First-principles data

ordered CdS0.6Te0.4 [I-4m2] / PET-MAD-S 1.6 (machine-learned potential) / formation energy per atom -0.7 eV atom⁻¹
Zr2AuAg [Pmmm] / AM05 / formation energy per atom -0.3 eV atom⁻¹